DFT results

[rev-vdW-DF2] bare Ta(110), ordered monolayer of the sulfonic acid C10H5F17O3S (R-SO3H → RSO3* + ½ H2, R = 1H,1H,2H,2H-perfluorodecyl), 3.72 molecules per nm², 2 per cell (remark: this kind of calculation missed its lab check): monolayer thickness (top atom of the uncoated surface to top atom of the molecules, excluding H) = 16.4 Å
[r²SCAN+rVV10//rev-vdW-DF2] AlI₃* dissociation to AlI₂* and I* on the Al/Rh-terminated RhAl(110) surface at a preadsorbed PF₃ coverage of 3.0 nm⁻², surface cell area 1.01 nm² (remark: the same calculation in rev-vdW-DF2 missed its lab check on clean surfaces' barriers; the layer rearranges into a higher form than its reference, and a lower one may exist; no saddle, as the path falls straight to the products): E_a,app along the proposed path (gas-phase reactant as reference) = -2.95 eV